According to r2SCAN+rVV10, a (201)-oriented surface of Ag3 Sb1 Te4 (space group C2/m, no. 12) has a specific surface energy of 0.51 J m⁻².

According to PBEsol, a (131)-oriented surface of Co1 Cu2 La2 (space group Cmcm, no. 63) (non-spin-polarized) has a specific surface energy of 0.91 J m⁻².

According to r2SCAN+rVV10, MgAlSbSe (space group R3m) has a compression modulus of 52 GPa.

According to r2SCAN, Ba1 O6 Pa2 (space group P-31m, no. 162) has a formation energy of -3.70 eV per atom.

According to r2SCAN+U, Hf1 O6 V4 (space group Pnma, no. 62) has a density of 6.57 g/cm³ and an energy relative to competing phases of 36 meV atom⁻¹.

According to r2SCAN, S1 Ta4 (space group P4/nmm, no. 129) has a mean atomic volume of 17.8 A^3/atom.

According to r2SCAN, Cu1 F1 O3 S1 (space group C2/m, no. 12) has a total magnetic moment per atom of 0.00 μB/atom.

According to r2SCAN+U, a (010)-oriented surface of Al3 O6 V1 (space group Pna2_1, no. 33) has a specific surface energy of 1.69 J m⁻².

According to r2SCAN, Al1 Cs1 Na2 O3 (space group C2/m, no. 12) has a mean atomic volume of 16.1 A^3/atom.

According to r2SCAN+rVV10, Hf1 Se4 Sr2 (space group Pbca, no. 61) has a density of 5.46 g/cm³, an energy relative to competing phases of 79 meV atom⁻¹ and a crystal binding energy relative to isolated atoms of 5.00 eV per atom.

According to r2SCAN, Mn2Fe2Rh5Hg3 (space group I-4m2) has a formation energy of -0.22 eV per atom.

At the r2SCAN level, Si3 Tc23 Ti3 (space group R3m, no. 160) shows a formation energy of -0.26 eV per atom.

According to HSE06, Ta2SiO7 (space group C2/c) has a calculated bandgap of 5.18 eV.

According to r2SCAN+rVV10, As31 In31 Mn1 Se1 (space group R3m, no. 160) has a formation energy of -0.36 eV per atom.

At the LDA level, Ta4Ir5Ga (space group C2/m) shows a compression modulus of 301 GPa.

According to r2SCAN, Al19 H1 Li9 Ni8 (space group Cm, no. 8) (non-spin-polarized) has a density of 3.76 g/cm³, a crystal binding energy relative to isolated atoms of 3.70 eV per atom and a Fermi-level density of states of 0.152 per eV per atom.

According to r2SCAN, Cl3 Tl1 (space group Pnnm, no. 58) has a high-frequency dielectric constant ε∞ (r2SCAN) of 4.54.

At the HSE06 level, CuInZrSe2S (space group Pnma) shows a calculated min. direct gap of 0.76 eV and a calculated energy gap including spin-orbit interaction of 0.73 eV.

According to the study of adsorption in HSE06+D4 (starting from r2SCAN+rVV10's structures), a (001)-oriented surface of Ag8 Al5 F28 K2 Mn1 (space group P4/m, no. 83) (slab: large) (remark: on one of two sides that nearly tie) has a CO adsorption energy (HSE06+D4) of -0.87 eV.

At the r2SCAN+U level, Ni(HCO2)2·2H2O (space group P2_1/c, no. 14) shows a density of 2.23 g/cm³ and an energy relative to competing phases of 73 meV atom⁻¹.

At the G0W0@r2SCAN level, NiTeO3 (space group Pnma) (start: r²SCAN) shows an Eg (G0W0/r2SCAN) of 3.86 eV, a minimum direct quasiparticle gap within a single spin channel (G_0W_0, r²SCAN starting point) of 3.87 eV, an exchange splitting of the conduction band minimum from G0W0 on top of r2SCAN of 0.00 eV and an exchange splitting of the valence band maximum from G₀W₀ on top of r²SCAN of 0.00 eV.

According to HSE06, Bi1 Cu2 S4 Sb1 (space group Pmn2_1, no. 31) has a calculated bandgap of 1.46 eV.

At the r2SCAN level, the (001) surface of Ta33Zn7 (space group P21/m) (remark: on (001), next to Zn) shows a H2O dissociation barrier starting from the gas-phase molecule at the r2SCAN level of 0.53 eV, a r2SCAN activation energy for dissociation of adsorbed H2O of 0.92 eV, a transition-state (TS) energy for H2O splitting at the r2SCAN level of 0.53 eV and a r²SCAN co-adsorption energy of adjacent H2O fragments of -0.80 eV.

According to r2SCAN, Hf2 N4 Zr1 (space group Cmcm, no. 63) has a total magnetic moment per atom of 0.00 μB/atom.